Calculated properties

1. Y3Fe2Si3 (space group Cmcm): r2SCAN meta-GGA volume 18.9 Å³/atom
2. LaIr<sub>4</sub>Ga<sub>6</sub> (space group P-6m2): r2SCAN meta-GGA permittivity at 633 nm (ε1) -4.3, permittivity at 633 nm (ε2) 22